DFT results

Calculations on an As(Se) center in naumannite (Ag2Se) (1-in-8 replacement) with DFT (PBEsol) yield an a of 4.489 angstrom, a lattice parameter b of 6.920 angstrom, a lattice parameter c of 7.313 angstrom, an average of the 6 shortest interatomic distances from the doping site of 2.647 angstrom and a change in average atomic volume of -0.670 %.
Calculations on Ga1 Ge1 In8 La6 [I4/m] with PET-OMAD-S (machine-learned potential) yield a cell volume per atom of 27.5 Å³/atom.
Calculations on a Si(Ga) center in Ga1 Li2 P1 Te1 [P4/mmm] (12.5% Si-doped) with PBEsol+D3(BJ) (remark: doubtful) yield a density of states within about 0.4 eV of the Fermi energy of 0.281 states/eV per atom.
With PET-OMAD-S+D3(BJ) (machine-learned potential), we obtain for Cd2 Se1 Te3 Zn2 [Pmm2] a cell volume per atom of 28.4 Å³/atom.
Calculations on Ag2 As2 S3 Se1 Te2 [Cm] with DFT (PBE) (remark: doubtful: the cell and its end members may not have kept one structure) yield a mixing enthalpy with respect to Cm Ag2As2S3Te3 and Cm Ag2As2S3Se3 of -0.880 meV/atom.
With MACE-MPA-0 (machine-learned potential), we obtain for a V(O)⁰ center (site 6 of 6) in La3 O6 Y1 [P3m1] (30-atom supercell, referenced to the pure elements) an E_f of 5.74 eV.
Calculations on the (001) surface plane of rutile MgF2 (4.6 Å slab) with PET-MAD-S 1.6 (machine-learned potential) yield a surface energy σ of 1.27 J/m2.
Calculations on a Sb(Te)⁰ center (next to 4 Bi and 2 Sb) in a sheet of Bi1 Sb1 Te3 (20-atom supercell, referenced to the pure elements) with SCAN (remark: doubtful: it includes the strain energy of another functional's geometry) yield an E_f of 1.19 eV.
With DFT (PBEsol), we obtain for a V(Pt)⁰ center in Mg1 O2 Pt1 [R-3m] (28-site supercell) a density of states within about 0.4 eV of the Fermi energy of 0.811 states/eV per atom.
Calculations on a nanosheet of In8 S1 Se3 Te4 with HSE06 hybrid DFT (remark: doubtful: it includes the strain energy of another functional's geometry) yield a ΔE_mix vs. isostructural 2D In2TeSe and 2D In2TeS of -0.366 meV/atom.
Calculations on a sheet of HfTiS2Se2 with AM05 yield an ionisation energy of 5.54 eV.
With DFT (PBEsol), we obtain for MnFe2Co [P4mm] a magnetization M of 1.96 μB per atom.
With DFT (PBEsol), we obtain for Zn substituting for As (site 2 of 2) in NiAs [Cm] (1 in 18) a density of states within about 0.4 eV of the Fermi energy of 0.513 states/eV per atom.
Calculations on the (100) surface plane of Cd2 Hg1 Te3 [I-4m2] (4.7 Å slab) with r2SCAN+D4 yield a conduction band minimum below the vacuum level of 3.78 eV.
With HSE06@PBE, we obtain for the (010) surface plane of O2 Zr1 [Pca21] (10.2 Å slab) an ionisation energy of 8.20 eV.
Calculations on the (100) surface plane of ordered Sn0.5Ge0.5O2 [Cmmm] (12.9 Å slab) with PBE+D3 (remark: doubtful: it includes the strain energy of another functional's geometry) yield a surface energy σ of 1.22 J/m2.
Calculations on Ge1 Pt2 Si1 Ti2 [R3m] with DFT (PBEsol) yield a minimum optical phonon frequency ω_min at the Γ point (imaginary modes negative) of 89.61 cm-1.
With DFT (PBE), we obtain for the (111) surface plane of L12 Zr3Al (10.1 Å slab) a WF of 4.09 eV.
Calculations on As2S2Se [I41md] with r2SCAN+D3(BJ) yield a cell volume per atom of 28.8 Å³/atom.
As measured, PbSe (Fm-3m) has an electron affinity of 4.2 eV. With WC, we obtain for the (001) surface plane of clausthalite (PbSe) (9.2 Å slab) a conduction band minimum below the vacuum level of 3.67 eV.
With r2SCAN meta-GGA, we obtain for the (11-20) surface plane of ordered GaP0.4As0.6 [R3m] (5.9 Å slab) a surface energy σ of 0.82 J/m2.
With DFT-LDA, we obtain for a Se(Sn)⁰ center in Pt2 Se6 Sn1 [R-3] (36-site supercell) a density of states within about 0.4 eV of the Fermi energy of 0.234 states/eV per atom.
Calculations on a V(Ga)⁰ center (next to 3 As and 1 P) in As1 Ga4 N2 P1 [P3m1] (32-atom supercell, referenced to the pure elements) with DFT (PBE) yield an E_f of 0.76 eV.
Calculations on a Se(Te) center (site 1 of 2) in Te [P4/mmm] (3.12% Se-doped) with PBE+D3(BJ) yield a density of states within about 0.4 eV of the Fermi energy of 0.598 states/eV per atom.
With MACE-MPA-0 (machine-learned potential), we obtain for the (10-10) surface plane of Au1 Ni1 [R-3m] (5.7 Å slab) a surface energy σ of 1.09 J/m2.
With PET-OMat-S+D3(BJ) (machine-learned potential), we obtain for a nanosheet of rhombohedral SbI3 [R-3] (3-layer slab) a cleavage energy Ecl of 0.22 J/m2.
Calculations on a sheet of GeAsSe [Pnna] (2 layers) with revPBE+D3(BJ) yield a conduction band minimum below the vacuum level of 3.69 eV.
Calculations on Mg6 Se1 Te5 [P31m] with MACE-MPA-0 (machine-learned potential) yield a Hill shear modulus of 13.04 GPa, a Young's modulus (Voigt–Reuss–Hill average) of 34.91 GPa, a maximum phonon frequency at Γ (simulation cell) of 256.5 cm-1, a mixing enthalpy with respect to P63mc MgTe and P63mc MgSe of 4.527 meV/atom, a Poisson's ratio (Voigt–Reuss–Hill average) of 0.338 and a longitudinal wave speed cL in a polycrystal of 3.848 km s⁻¹.
Calculations on Mo1 Se12 Ti3 W2 [P-62m] with r2SCAN+rVV10 yield a cell volume per atom of 21.4 Å³/atom.
Calculations on a nanosheet of Sb2 Se2 Te1 [R3m] (3-layer slab) with r2SCAN+D4 yield a calculated Eg (direct) of 0.172 eV.
Experimentally, Al1 As1 (F-43m) has a formation enthalpy of -27.8 kcal/mol (298 K). Calculations on Al1 As1 with WC (remark: doubtful: it includes the strain energy of another functional's geometry) yield a formation enthalpy of -0.48 eV/atom.
With PBE+D3(BJ), we obtain for Se3 Sn1 Te1 Zr1 [P3m1] an a of 3.824 angstrom and a lattice parameter c of 12.36 angstrom.